Within GGA-PBE, AgCrSeTe (space group R3m, #160) (+3% biaxial (0001) strain at constant perpendicular cell length) is found to have a magnetic moment of 0.8 μB per atom.
Within LDA, PbSnI4 (space group R-3m, #166) is found to have a volume per atom of 39 Å³/atom.
ordered Sc0.5Al0.5N (space group P4/mmm, #123) (P = 6 GPa) was studied in GGA-PBE, where its volumetric change equals -2.632 %.
Ru5GeSi2 (space group P2/m) (-1% biaxial strain in the (100) plane) was studied in GGA-PBE, where its maximum distance from Ru to its first-shell neighbors equals 2.991 Å and its relative change in the (100) interplanar spacing equals 1.327 %.
Within LDA, Sr3Ga (space group Fm-3m, #225) is found to have a density of electronic states g(E) within roughly 0.2 eV on either side of the Fermi level of 0.816 states/eV per atom and an average Fermi velocity of 3.290 10⁵ m/s.
Within LDA, Mn2SeTe (space group P3m1) (remark: not the ground state) is found to have an average Fermi velocity of 1.546 10⁵ m/s and a largest atomic spin magnetic moment of 4.219 μ_B.
BaSrReSnO6 (space group P3m1, #156) was studied in GGA-PBE, where its formation energy per atom equals -1.9 eV per atom.
Within SevenNet-0 (machine-learned potential), ScB5P6 (space group Amm2, #38) (remark: doubtful: it includes the strain energy of another functional's geometry) is found to have a formation energy per atom of 0.2 eV per atom.